Task: estimate the HSE06 ΔSCF on r2SCAN geometries result for an In atom (neighbours O at 2.03, 2.14, 2.16, 2.16, 2.20 and 2.34 Å; nearest metal Ga at 2.99 Å; 3.33 Å from the defect) at interstitial H (charge +1; as a hydroxyl; nearest metals Ga at 2.6 Å, Ga at 2.6 Å, Ga at 2.7 Å, Ga at 3.1 Å and In at 3.3 Å) in amorphous In-Ga-O with In:Ga = 1:2 (remark: not checked against measurements; a learned potential made the glass; includes a lasting rearrangement of the glass; without the cell's charged background, about 0.2 eV higher per unit of positive charge).
Answer: In 3d core-level binding energy shift relative to the In average in the defect-free film -0.23 eV

Q: What does r2SCAN ΔSCF on HSE06 geometries give for an In atom (bonded to 5 O at 2.05 to 2.15 Å; 2.3 Å from the defect's centre; 2.1 Å into the amorphous InGaZn4O7 from the interface) at an O vacancy (charge +2; 1.4 Å into the amorphous InGaZn4O7 from the interface) in a stack of amorphous Al2O3 on amorphous InGaZn4O7 (remark: atoms' shifts narrowly missed their lab check; one small model of the interface)?
A: The In 3d CLS vs. the same atom with the defect absent is 0.65 eV.

Task: estimate the PBEsol ΔSCF on HSE06 geometries result for an In atom (bonded to 5 O at 2.07 to 2.46 Å and 1 S at 2.68 Å; bonded to the added S; 0.9 Å into the amorphous HfO2 from the interface) at an O vacancy with added S (charge +6; 2.2 Å into the amorphous HfO2 from the interface) in a stack of amorphous HfO2 on amorphous In2O3 (remark: atoms' shifts narrowly missed their lab check; one small model of the interface; includes a wider rearrangement of the stack).
Answer: In 3d CLS vs. the same atom with the defect absent 0.95 eV, initial-state component of the In 3d CLS vs. the same atom in the defect-free cell 1.04 eV and final-state relaxation contribution to the In 3d BE shift vs. the same atom with no defect -0.09 eV

Q: What does r2SCAN ΔSCF give for an In atom (with a share of the trapped electrons; neighbours O at 2.19, 2.20, 2.21 and 2.21 Å; nearest metal Zn at 2.62 Å; 3.95 Å from the defect) at interstitial H (charge -1; as a hydroxyl; nearest metals Zn at 2.5 Å, In at 2.6 Å, In at 2.6 Å, Zn at 2.7 Å and In at 2.9 Å) in amorphous In-Zn-O with In:Zn = 2:1 (remark: not checked against measurements; a learned potential made the glass; it may ionize in a larger cell; metals trap two of the electrons, and in HSE06 such forms are almost never as stable as charge +1; includes a lasting rearrangement of the glass; without the cell's charged background, about 0.2 eV higher per unit of positive charge)?
A: The In 3d core-level binding energy shift relative to the In average in the defect-free film is -0.44 eV.

Task: estimate the HSE06 ΔSCF on r2SCAN geometries result for an In atom (with a share of the trapped electrons; neighbours O at 2.05, 2.20 and 2.29 Å; H at 1.79 Å; nearest metal In at 2.85 Å; 1.79 Å from the defect) at an O vacancy with one H 2.9 Å away (charge -1; as H on metal; the missing O was bonded to 3 In; the metals nearest to the vacant site are In at 1.9 Å, In at 1.9 Å, In at 2.0 Å, Zn at 2.9 Å and Ga at 3.5 Å) in amorphous InGaZnO4 (cooled at 3 K/ps) (remark: not checked against measurements; a learned potential made the glass; metals trap two of the electrons, and in HSE06 such forms are almost never as stable as charge +1; includes a lasting rearrangement of the glass; without the cell's charged background, about 0.2 eV higher per unit of positive charge).
Answer: In 3d core-level binding energy shift relative to the In average in the defect-free film -0.25 eV

Task: estimate the HSE06 ΔSCF on r2SCAN geometries result for O on P's site next to Sn on In's site in zinc-blende InP (space group F-43m) (charge 0, atom: In with 1 O at 2.17 Å and 3 P at 2.55 to 2.59 Å, 2.2 Å from the defect) (remark: such values missed their lab check, which had only other elements; one k-point can split like atoms by about 0.3 eV).
Answer: In 3d core-level binding energy shift from the defect-free crystal 0.20 eV

Q: What does r2SCAN ΔSCF give for an In atom (neighbours O at 2.05, 2.17, 2.17 and 2.28 Å; H at 1.77 Å; nearest metal Zn at 2.99 Å; 1.77 Å from the defect) at an O vacancy with one H 2.2 Å away (charge -1; as H on metal; the missing O was bonded to 3 In and 1 Ga; the metals nearest to the vacant site are Ga at 1.6 Å, In at 2.2 Å, In at 2.5 Å, In at 2.5 Å and Ga at 3.4 Å) in a-InGaZnO (In:Ga:Zn = 2:1:2) (remark: not checked against measurements; a learned potential made the glass; it may ionize in a larger cell; metals trap two of the electrons, and in HSE06 such forms are almost never as stable as charge +1; without the cell's charged background, about 0.2 eV higher per unit of positive charge)?
A: The In 3d core-level binding energy shift relative to the In average in the defect-free film is -0.08 eV.

Q: What does r2SCAN ΔSCF give for an In atom (with a share of the trapped electrons; neighbours O at 2.10, 2.15, 2.20 and 2.30 Å; nearest metal In at 2.84 Å; 2.21 Å from the defect) at an O vacancy holding one H (charge -1; as H on metal; the missing O was bonded to 1 In, 1 Ga and 1 Zn; nearest metals Zn at 1.9 Å, Ga at 1.9 Å, In at 2.2 Å, Ga at 3.2 Å and In at 3.7 Å) in a-InGaZnO (In:Ga:Zn = 3:2:1) (remark: not checked against measurements; a learned potential made the glass; metals trap two of the electrons, and in HSE06 such forms are almost never as stable as charge +1; without the cell's charged background, about 0.2 eV higher per unit of positive charge)?
A: The In 3d core-level binding energy shift relative to the In average in the defect-free film is -0.36 eV.

Q: What does LAK ΔSCF on r2SCAN geometries give for an In atom (with a share of the trapped electrons; neighbours O at 2.10, 2.10, 2.29, 2.42 and 2.51 Å; nearest metal In at 2.88 Å; 3.04 Å from the defect) at interstitial H (charge -1; as a hydroxyl; nearest metals Ga at 2.5 Å, In at 2.6 Å, In at 2.7 Å, In at 3.0 Å and In at 3.2 Å) in a-InGaZnO (In:Ga:Zn = 2:3:1) (remark: not checked against measurements; a learned potential made the glass; it may ionize in a larger cell; metals trap two of the electrons, and in HSE06 such forms are almost never as stable as charge +1; without the cell's charged background, about 0.2 eV higher per unit of positive charge)?
A: The In 3d core-level binding energy shift relative to the In average in the defect-free film is -0.65 eV.

Q: What does r2SCAN ΔSCF on HSE06 geometries give for an In atom (bonded to 6 O at 2.01 to 2.42 Å; 2.7 Å from the defect's centre; 2.6 Å into the amorphous InGa3Zn2O8 from the interface) at an O vacancy with added N (charge +5; 0.3 Å into the amorphous InGa3Zn2O8 from the interface) in a stack of a-HfO2-coated a-InGa3Zn2O8 (remark: atoms' shifts narrowly missed their lab check; one small model of the interface; includes a wider rearrangement of the stack; atoms move off their sites)?
A: The In 3d CLS vs. the same atom with the defect absent is 0.88 eV.

Q: What does HSE06 ΔSCF on r2SCAN geometries give for an In atom (neighbours O at 2.02, 2.05, 2.14, 2.24 and 2.28 Å; nearest metal In at 3.13 Å) in amorphous In-Ga-O with In:Ga = 3:1 (no defects, quench #8) (remark: not checked against measurements; a learned potential made the glass)?
A: The In 3d core-level binding energy shift relative to the In average in the defect-free film is 0.24 eV.

Q: What does HSE06 ΔSCF on r2SCAN geometries give for an In atom (with a share of the trapped electrons; neighbours O at 2.13, 2.15, 2.23 and 2.28 Å; nearest metal Zn at 2.61 Å; 4.44 Å from the defect) at interstitial H (charge -1; as a hydroxyl; nearest metals Zn at 2.3 Å, In at 2.5 Å, Zn at 2.5 Å, Zn at 2.7 Å and In at 3.0 Å) in amorphous In-Zn-O with In:Zn = 1:1 (remark: not checked against measurements; a learned potential made the glass; it may ionize in a larger cell; metals trap two of the electrons, and in HSE06 such forms are almost never as stable as charge +1; includes a lasting rearrangement of the glass; without the cell's charged background, about 0.2 eV higher per unit of positive charge)?
A: The In 3d core-level binding energy shift relative to the In average in the defect-free film is -0.84 eV.

Task: estimate the HSE06 ΔSCF on r2SCAN geometries result for an In atom (with a share of the trapped electrons; neighbours O at 2.21, 2.24, 2.31 and 2.33 Å; nearest metal In at 3.16 Å; 3.2 Å from the defect) at interstitial H (charge -1; as a hydroxyl; nearest metals Zn at 2.2 Å, Zn at 2.4 Å, Zn at 2.5 Å, Zn at 2.5 Å and Zn at 2.6 Å) in amorphous In-Zn oxide (In:Zn = 1:2) (remark: not checked against measurements; a learned potential made the glass; it may ionize in a larger cell; metals trap two of the electrons, and in HSE06 such forms are almost never as stable as charge +1; includes a lasting rearrangement of the glass; without the cell's charged background, about 0.2 eV higher per unit of positive charge).
Answer: In 3d core-level binding energy shift relative to the In average in the defect-free film -0.69 eV

Task: estimate the r2SCAN ΔSCF result for an In atom (neighbours O at 2.17, 2.20, 2.21, 2.29 and 2.31 Å; H at 1.81 Å; nearest metal In at 3.36 Å; 1.81 Å from the defect) at interstitial H (charge -1; as H on metal; nearest metals In at 1.8 Å, In at 2.6 Å, In at 2.9 Å, In at 3.0 Å and In at 3.1 Å) in a-InGaZnO (In:Ga:Zn = 10:1:1) (remark: not checked against measurements; a learned potential made the glass; the structure isn't a minimum in HSE06; usually not the lowest form at this charge; without the cell's charged background, about 0.2 eV higher per unit of positive charge).
Answer: In 3d core-level binding energy shift relative to the In average in the defect-free film -0.38 eV

Task: estimate the LAK ΔSCF on r2SCAN geometries result for an In atom (neighbours O at 2.13, 2.15, 2.16, 2.18, 2.25 and 2.26 Å; nearest metal In at 3.20 Å; 2.8 Å from the defect) at interstitial H (charge +1; as a hydroxyl; nearest metals In at 2.6 Å, In at 2.7 Å, In at 2.8 Å, In at 2.9 Å and In at 3.0 Å) in amorphous In-Zn oxide (In:Zn = 5:1) (remark: not checked against measurements; a learned potential made the glass; without the cell's charged background, about 0.2 eV higher per unit of positive charge).
Answer: In 3d core-level binding energy shift relative to the In average in the defect-free film 0.04 eV

Task: estimate the r2SCAN ΔSCF result for an In atom (with a share of the trapped electrons; neighbours O at 2.07, 2.16, 2.33 and 2.63 Å; nearest metal In at 2.94 Å; 2.13 Å from the defect) at interstitial H (charge -1; as a hydroxyl; nearest metals In at 2.1 Å, In at 2.4 Å, In at 2.4 Å, In at 2.7 Å and In at 2.8 Å) in amorphous In-Ga-O with In:Ga = 2:1 (remark: not checked against measurements; a learned potential made the glass; the structure isn't a minimum in HSE06; it may ionize in a larger cell; metals trap two of the electrons, and in HSE06 such forms are almost never as stable as charge +1; without the cell's charged background, about 0.2 eV higher per unit of positive charge).
Answer: In 3d core-level binding energy shift relative to the In average in the defect-free film -0.58 eV